Hf₃SnS₈ in P2 by PBEsol -> G_Hill 37.79 GPa, E_Hill 97.64 GPa, highest Gamma-point phonon wavenumber of the calculated cell 387.5 1/cm, SnS₂–HfS₂ mixing energy (Pbcn endmembers as reference) 5.215 meV per atom, ν (Hill average) 0.292, aggregate compressional wave velocity V_P 4.687 km s⁻¹
YSc₂AlN₄ in Pm by SevenNet-l3i5 (machine-learned potential) -> lowest q = 0 optical phonon frequency ν_opt (minus sign if imaginary) 101.3 1/cm